First-principles data

Al2Cu2Te6Zn [P1, triclinic]; DFT (LDA); density of states within about 0.4 eV of the Fermi energy 0.452 states/eV per atom
Mg2ZnTe3 [Immm]; DFT-r2SCAN; cell volume per atom 25 Å3/atom
AgAlSiTe4 [I-4, tetragonal], under uniaxial strain of +2.4% in the [001] direction, other dimensions fixed; LAK; E(ε) − E(0) 2.722 meV/atom; uniaxial normal stress (compression negative) 1.091 GPa
orthorhombic BaSi2 [Pnma], -1.5% biaxial strain in the (010) plane; B1WC; calculated bandgap 1.5 eV [observed: unstrained BaSi2 (orthorhombic, BaSi2 type, Pnma): band gap 1.3 eV (300 K, indirect; one of two listed values)]
CrN2W [Cm, monoclinic], (001) plane strained biaxially by -2.25%; PBEsol+DMFT; largest persistent d-electron local moment in the paramagnet 1.887 μ_B; instantaneous d-shell moment (maximum over sites) 2.511 μ_B
BaMgBiTaO6 [F-43m]; DFT-r2SCAN (remark: doubtful); hole eff. mass (directional harmonic avg.) 1.538 m_e
FePtTaTi [F-43m, cubic]; DFT-PBEsol; ΔHf -0.4 eV per atom
NiRuSc2 [Fm-3m, cubic]; DFT-PBEsol; ΔHf -0.5 eV per atom
GeN8Si2Sn3 [Cm, monoclinic]; DFT-r2SCAN; minimum distance from Ge to its nearest neighbors 1.924 Å; distance from germanium to the furthest atom in its first coordination sphere 2.134 Å
B2 MnNi [Pm-3m, cubic]; DFT-HSE06; density of states within about 0.2 eV of the Fermi energy 0.124 states/eV per atom; DOS spin polarization near EF 99.99 %; largest local magnetic moment (spin contribution) 3.990 μ_B
As2Ba3Sb [P-62m, hexagonal]; DFT-HSE06; calculated minimum vertical band gap 1.082 eV
PtSiTa [Pnma, orthorhombic], (001) plane strained biaxially by +1.5%; HSE12; density of states within about 0.4 eV of the Fermi energy 0.343 states/eV per atom; E(ε) − E(0) 7.298 meV/atom; mean in-plane stress σ∥ (positive = tensile) 5.368 GPa
gamma-ZrH [P42/mmc], +1.6% biaxial strain in the (001) plane, other dimensions held; PET-MAD-S 1.6 (machine-learned potential); lowest zone-centre optic mode frequency (negative when imaginary) 145.7 cm-1
GeSi3C3Sn [P3m1], -1% uniaxial strain along [0001]; rMS-RPBEl; cell volume per atom 14 Å3/atom
CrPt6V [P4/mmm, tetragonal]; WC; density of states within about 0.2 eV of the Fermi energy 0.971 states/eV per atom; DOS spin polarization near EF 51.90 %; largest local magnetic moment (spin contribution) 3.218 μ_B
PbCdSTe [R3m]; LAK (remark: doubtful: it includes the strain energy of another functional's geometry); ΔHf -0.6 eV per atom